Simulation summary

HSE gives ordered Sn0.5Si2.5Pb [Cm, #8] an excess enthalpy over a mechanical mixture of Cm Sn3Si5 and Cm Pb3Si5 of 0.366 meV/atom.